First-principles data

| compound | symmetry | system | method | result |
|---|---|---|---|---|
| CuIn5Se8 | P-42m | biaxially strained by -1% in the (001) plane | PET-OMAD-S (machine-learned potential) | E_strained − E_unstrained 0.753 meV atom⁻¹; average of the two in-plane principal stresses (tension taken as positive) -0.453 GPa |
| Sr3ZrTi2O9 | P-3m1 | under +1.5% shear between [11-20] and [0001] | PBEsol | E_strained − E_unstrained 1.028 meV atom⁻¹; shear stress σs 1.749 GPa |